Calculated properties

LiCa$_2$Mg$_{12}$Ni$_4$AlO$_{20}$ [P-1] was studied in r²SCAN+U+rVV10, where its net moment equals 0.00 μB per atom.

Within SCAN, Ba$_3$Lu$_2$Ag$_2$O$_5$Te$_2$ [I4/mmm] is found to have a net moment of 0.00 μB per atom.

Ta$_2$Al$_2$GeSi [Amm2] was studied in r²SCAN, where its net moment equals 0.00 μB per atom.

Ta31Sb4Se5 [P4] was studied in r²SCAN, where its net moment equals 0.00 μB per atom.

MgZnBe$_2$Te$_4$ [P2$_1$] was studied in r²SCAN, where its net moment equals 0.00 μB per atom.

K4W4O13 [Cmcm] was studied in r²SCAN, where its net moment equals 0.00 μB per atom.

CsLiS [P4/nmm] was studied in r²SCAN+rVV10, where its net moment equals 0.00 μB per atom.

Within r²SCAN, SnV$_2$O$_7$ [P2$_1$] is found to have a net moment of 0.00 μB per atom.

GdBi$_5$Ge$_6$Te$_{15}$ [P31m] was studied in r²SCAN+rVV10 (remark: the magnetic order is undecided), where its net moment equals 0.26 μB per atom.

CuMgSiPN$_4$ [I-4] was studied in r²SCAN, where its net moment equals 0.00 μB per atom.

CaLu2HfSe6 [C2] was studied in r²SCAN, where its net moment equals 0.00 μB per atom.

Within r²SCAN, orthorhombic Ca$_2$Sn is found to have a net moment of 0.00 μB per atom.

Mg$_2$Cd$_{14}$TeS$_{15}$ [P4/mmm] was studied in r²SCAN, where its net moment equals 0.00 μB per atom.

LaPa$_3$C$_4$ [P4/mmm] was studied in r²SCAN+rVV10, where its net moment equals 0.00 μB per atom.

Within r²SCAN+rVV10, Sr$_5$Sn$_2$As$_6$ [Pbam] is found to have a net moment of 0.00 μB per atom.

Within r²SCAN+U, Ba$_4$ZnNi$_2$O$_9$ [P321] is found to have a net moment of 0.00 μB per atom.